DFT results

ClH₃Si [P2₁/c, #14] was studied in r²SCAN+D4, where its magnetization M equals 0.00 μB/atom.